Q: What does PET-OMat-S (machine-learned potential) give for trigonal V$_2$W$_4$C$_3$N$_3$ (#156)?
A: The K$_0$ is 347 GPa.

Q: What does hybrid DFT (HSE06) give for NiAs-type titanium(II) telluride (#194) (external pressure of 3 GPa)?
A: The calculated E$_g$ is 0.00 eV.

Q: What does DFT-PBEsol give for orthorhombic intermetallic MnPd$_{11}$ (#71) ((001) biaxial strain, ε = -0.8%) (remark: not the ground state)?
A: The d$_{max}$ from Pd to its first coordination shell is 2.772 Å and the ε$_{zz}$ (z normal to the (001) plane) is 1.162 %.

Task: estimate the DFT (r2SCAN) result for rhombohedral AgGaS$_2$ (AGS) (#166).
Answer: direction-averaged hole mass m$_h$ (harmonic mean) 0.580 mₑ